Q: What does HSE06 hybrid DFT give for a neutral native oxygen interstitial (O_i) in AlZrTaO6 (space group P42nm, no. 102) (36-atom cell, chemical potentials of the pure elements)?
A: The E_form is 1.66 eV.

Q: What does BEEF-vdW give for a (100) slab of ZrPd2Al5 (space group I4/mmm, no. 139) (d_slab = 10.2 Å)?
A: The density of states N(E) averaged over approximately E_F ± 0.2 eV is 0.381 states/eV per atom.

Q: What does rVV10 give for a nickel substitutional on antimony (Ni_Sb) (5-fold site) in orthorhombic diantimony trisulfide (substituted fraction x = 1/16)?
A: The substitution energy E_sub is 1.17 eV.

Q: What does MACE-MPA-0 (machine-learned potential) give for a mercury substitutional on aluminum (Hg_Al) (site 2 of 3) in Al3B5P5As3 (space group P3m1, no. 156) (substituted fraction x = 1/9)?
A: The substitution energy E_sub is 2.08 eV.